Task: estimate the r²SCAN+rVV10 result for a shorted capacitor of polar (Pca21) Hf0.5Zr0.5O2 (001) between Mo(110) electrodes (8 cation planes thick, ordered alloy, bcc Mo strained to fit the film, abrupt single-domain model, polarization counted from cubic fluorite, with 1/2 H added for each outermost cation at its top interface, polarized away from the top interface, at the interface that the polarization points toward) (remark: not checked against measurements; the film reconstructed here).
Answer: film–electrode spacing, measured from the outermost cations to the first electrode plane 2.57 angstrom, buckling of the first electrode layer 0.29 angstrom, area-normalized Bader charge of the adjacent half-electrode 0.35 e/nm², mean Bader charge q_Bader of the film's outermost O -1.26 e and signed distance from the film's outermost cation plane to its outermost oxygen atom (outward positive) 1.10 angstrom